Computed values

Fe2Li2SiO6 (C222) by r2SCAN+U -> nearest neighbours (Si–O) 1.62 Å, nearest neighbours (Fe–O) 1.85 Å, nearest neighbours (Li–O) 2.01 Å
Zn5CuTi4 (P4/mmm) by DFT (r2SCAN) -> nearest neighbours (Cu–Zn) 2.54 Å, nearest neighbours (Ti–Zn) 2.78 Å
Pt4Pd4Mg (I4/mmm) by DFT (r2SCAN) -> nearest neighbours (Mg–Pd) 2.75 Å, nearest neighbours (Pd–Pt) 2.76 Å
SnLa5Ge2 (I4/mcm) by DFT (r2SCAN) -> nearest neighbours (La–Ge) 3.07 Å, nearest neighbours (La–Sn) 3.53 Å
Sn2Ni9Ca (P4/mbm) by DFT (r2SCAN) -> nearest neighbours (Ni–Ni) 2.33 Å, nearest neighbours (Ni–Sn) 2.59 Å, nearest neighbours (Ca–Ni) 3.03 Å
Bi5FeTi3O15 (P21) by r2SCAN+U -> nearest neighbours (Ti–O) 1.76 Å, nearest neighbours (Fe–O) 1.94 Å, nearest neighbours (Bi–O) 2.18 Å
AuPtLaCa (F-43m) by DFT (r2SCAN) -> nearest neighbours (Ca–Au) 3.14 Å, nearest neighbours (Ca–Pt) 3.14 Å, nearest neighbours (La–Pt) 3.14 Å
SrAlF6 (Fm-3m) by DFT (r2SCAN) -> nearest neighbours (Al–F) 1.79 Å, nearest neighbours (Sr–F) 2.41 Å
V2MnSrNa2O8 (P21/c) by r2SCAN+U -> nearest neighbours (V–O) 1.68 Å, nearest neighbours (Mn–O) 2.09 Å, nearest neighbours (Na–O) 2.27 Å, nearest neighbours (Sr–O) 2.53 Å
HgYRbI6 (P312) by r2SCAN+rVV10 -> nearest neighbours (Hg–I) 3.03 Å, nearest neighbours (Y–I) 3.03 Å, nearest neighbours (Rb–I) 3.58 Å
LiPuCl5 (C2/c) by r2SCAN+rVV10 -> nearest neighbours (Li–Cl) 2.36 Å, nearest neighbours (Pu–Cl) 2.56 Å
Zr2ScBa3O9 (P-3m1) by DFT (r2SCAN) -> nearest neighbours (Zr–O) 2.08 Å, nearest neighbours (Sc–O) 2.11 Å, nearest neighbours (Ba–O) 2.95 Å
Pd3NiTe2 (Ibam) by DFT (r2SCAN) -> nearest neighbours (Ni–Te) 2.62 Å, nearest neighbours (Ni–Pd) 2.65 Å, nearest neighbours (Pd–Te) 2.74 Å
BiGa4In2 (P2/m) by DFT (r2SCAN) -> nearest neighbours (Ga–Ga) 2.78 Å, nearest neighbours (Ga–Bi) 3.06 Å, nearest neighbours (In–Ga) 3.06 Å
Al2InBa8 (Immm) by DFT (r2SCAN) -> nearest neighbours (Ba–Ba) 3.50 Å, nearest neighbours (Ba–Al) 3.61 Å, nearest neighbours (Ba–In) 3.80 Å
AmFr2O2F4 (C2/m) by DFT (r2SCAN) -> nearest neighbours (Am–O) 1.76 Å, nearest neighbours (Am–F) 2.21 Å, nearest neighbours (Fr–F) 3.13 Å
C12H9Cl4NO2 (P-1) by r2SCAN+rVV10 -> nearest neighbours (C–H) 1.09 Å, nearest neighbours (C–O) 1.21 Å, nearest neighbours (C–C) 1.38 Å, nearest neighbours (C–N) 1.39 Å, nearest neighbours (C–Cl) 1.71 Å
InMn3Cs2F12 (R-3m) by r2SCAN+U -> nearest neighbours (Mn–F) 1.99 Å, nearest neighbours (In–F) 2.08 Å, nearest neighbours (Cs–F) 3.29 Å
NaPb2AcS4 (I4/mmm) by r2SCAN+rVV10 -> nearest neighbours (Ac–S) 2.98 Å, nearest neighbours (Na–S) 2.98 Å, nearest neighbours (Pb–S) 2.98 Å
K2FeVS4 (Fddd) by r2SCAN+rVV10 -> nearest neighbours (V–S) 2.19 Å, nearest neighbours (Fe–S) 2.27 Å, nearest neighbours (K–S) 3.30 Å
SnAu2CaS4 (I222) by r2SCAN+rVV10 -> nearest neighbours (Au–S) 2.32 Å, nearest neighbours (Sn–S) 2.43 Å, nearest neighbours (Ca–S) 2.81 Å
cubic K2PtBr6 (Fm-3m) by r2SCAN+rVV10 -> nearest neighbours (Pt–Br) 2.48 Å, nearest neighbours (K–Br) 3.62 Å
Au2Sr6O (P21/c) by DFT (r2SCAN) -> nearest neighbours (Sr–O) 2.56 Å, nearest neighbours (Sr–Au) 3.13 Å
V2Ni8Pd (P-1) by DFT (r2SCAN) -> nearest neighbours (V–Ni) 2.40 Å, nearest neighbours (Ni–Pd) 2.50 Å